hybrid DFT (HSE06) run on V_O near the m-ZrO2(001)/a-SiO2 interface, 0.6 Å from interface 2 in a-SiO2, coordinated by 1 Si and 1 Zr (remark: one site in one model; a metastable level; this method missed its lab check) finished: CTL (+1/0) relative to the m-ZrO2 VBM = 3.22 eV, depth of the +1/0 charge transition level (CTL) below the CB edge of monoclinic ZrO2 = 1.99 eV, ε(+1/0) − E_VBM, a-SiO2 = 3.84 eV, thermodynamic transition level (+1/0), energy below the conduction band minimum of amorphous SiO2 = 3.63 eV